Relaxed structures from a DFT study of the recoil ejection of Br from the surface of initially bare Si(100), with buckled dimers (p(2×2)), then modified (added HBr: 6.8 per nm²)

They can include metastable forms, forms that only their symmetry keeps from distorting, and reference structures, such as a clean host or a free molecule. Many lattices were held, and may come from another functional. Learned potentials proposed many of the starting structures, and made any amorphous part.

A slab (8 Br, 24 H and 56 Si atoms), relaxed in r2SCAN with the first 32 atoms held:
88
Lattice="10.8715 0 0 0 10.8715 0 0 0 26.2" pbc="T T F"
H 0.814 0.797 2.007
H 6.227 0.815 2
H 1.92 1.904 2.007
H 7.338 1.927 2
H 3.515 3.532 2.007
H 8.969 3.509 2
H 4.622 4.638 2.007
H 10.08 4.62 2
H 6.25 6.233 2.007
H 0.791 6.251 2
H 7.356 7.339 2.007
H 1.903 7.362 2
H 3.533 8.945 2
H 8.951 8.968 2.007
H 4.644 10.056 2
H 10.057 10.074 2.007
Si 0 0 2.929
Si 5.436 0 2.929
Si 2.718 2.718 2.929
Si 8.154 2.718 2.929
Si 0 5.436 2.929
Si 5.436 5.436 2.929
Si 2.718 8.154 2.929
Si 8.154 8.154 2.929
Si 4.077 1.359 4.287
Si 9.513 1.359 4.287
Si 1.359 4.077 4.287
Si 6.795 4.077 4.287
Si 4.077 6.795 4.287
Si 9.513 6.795 4.287
Si 1.359 9.513 4.287
Si 6.795 9.513 4.287
Si 8.146 0.008 5.637
Si 10.846 2.744 5.641
Si 2.71 5.445 5.637
Si 8.179 5.412 5.645
Si 5.41 8.18 5.641
Si 2.743 10.848 5.645
Si 5.446 2.708 5.654
Si 0.01 8.143 5.653
Si 1.355 1.359 6.909
Si 6.79 6.795 6.909
Si 6.811 1.352 7.042
Si 4.066 4.085 6.969
Si 1.375 6.789 7.042
Si 9.502 9.52 6.97
Si 9.515 4.073 7.091
Si 4.08 9.509 7.091
Si 0.02 0.028 8.267
Si 2.68 2.699 8.266
Si 5.456 5.464 8.267
Si 8.115 8.135 8.265
Si 5.474 0.009 8.453
Si 8.151 2.686 8.467
Si 0.037 5.445 8.453
Si 2.715 8.122 8.467
Si 4.071 1.463 9.667
Si 6.681 4.074 9.687
Si 9.505 6.899 9.667
Si 1.245 9.51 9.687
Si 9.578 1.278 9.754
Si 1.435 4.024 9.752
Si 4.142 6.715 9.753
Si 6.871 9.459 9.753
H 3.226 0.7 10.601
H 7.416 4.928 10.637
H 8.661 6.137 10.603
H 1.979 10.364 10.639
Si 4.93 3.203 10.933
Si 10.366 8.638 10.932
Si 3.218 4.935 10.99
Si 8.655 10.37 10.992
Si 0.099 2.625 11.109
Si 5.535 8.06 11.11
H 2.788 5.366 12.335
H 8.224 10.803 12.336
Br 9.613 3.921 12.351
Br 4.181 9.361 12.351
H 2.279 0.611 12.6
H 7.7 6.03 12.601
Si 1.208 1.572 12.919
Br 5.699 2.382 12.869
Si 6.639 7.002 12.921
Br 0.269 7.81 12.864
Br 10.573 0.501 14.134
Br 5.123 5.949 14.141
Br 2.107 3.134 14.208
Br 7.551 8.56 14.204
